Calculations on TiTaW4 (Cmmm) with LDA yield a density of states within about 0.2 eV of the Fermi level of 0.657 states/eV per atom. Calculations on NiCoAl (Cmcm) with PBEsol+SOC yield a density of states within about 0.2 eV of the Fermi level of 0.842 states/eV per atom, a largest spin moment on one atom of 1.431 μB and a largest orbital moment on one atom, in size of 0.080 μB. With HSEsol, we obtain for Au2Sb (Fm-3m) a density of states within about 0.2 eV of the Fermi level of 0.289 states/eV per atom and a mean Fermi velocity of 11.35 10⁵ m/s. Calculations on InAl3N3Sb (P3m1) with PBEsol+D3(BJ) yield a density of states within about 0.2 eV of the Fermi level of 0.159 states/eV per atom.